DFT results

## Al$_4$Mg$_{19}$Ba$_6$ in No. 216
DFT (r2SCAN) results
shear modulus: 23 GPa
Young's modulus: 54 GPa

## MnW$_5$C$_6$ in No. 189
DFT (r2SCAN) results
shear modulus: 278 GPa
Young's modulus: 664 GPa

## CaGeOSe$_2$ in No. 19
r2SCAN+rVV10 results
shear modulus: 22 GPa
Young's modulus: 53 GPa

## AgBa$_2$TlTe$_3$ in No. 64
r2SCAN+rVV10 results
shear modulus: 13.7 GPa
Young's modulus: 36 GPa

## Th$_3$As$_5$S in No. 12
DFT (r2SCAN) results
shear modulus: 54 GPa
Young's modulus: 137 GPa

## rhombohedral AlMg₃LiTeSe₄ in R3̄m, rhombohedral
r2SCAN+rVV10 results
shear modulus: 22 GPa
Young's modulus: 56 GPa

## RbKTa2O6 in Fm-3m
DFT (r2SCAN) results
shear modulus: 137 GPa
Young's modulus: 337 GPa

## Cd$_2$Hf$_3$B$_4$ in No. 164
DFT (r2SCAN) results
shear modulus: 77 GPa
Young's modulus: 196 GPa